{"compound": "Y2RhSi2", "space_group": "C2/m", "method": "r2SCAN meta-GGA", "rate of change of the top mode's frequency with pressure [cm-1/GPa]": 4.2, "−d ln ω_max/d ln V": 1.32, "minimum mode Grüneisen parameter for frequencies at or above 50 cm-1": 1.0, "B [GPa]": 109}
{"compound": "Ca2Pt3Al9", "space_group": "Cmcm", "method": "r2SCAN meta-GGA", "rate of change of the top mode's frequency with pressure [cm-1/GPa]": 5.2, "−d ln ω_max/d ln V": 1.48, "minimum mode Grüneisen parameter for frequencies at or above 50 cm-1": 0.97, "B [GPa]": 116}